GAM gives ordered LuAs0.5Sb0.5 (R-3m, No. 166) a cell volume per atom of 26.6 Å³/atom.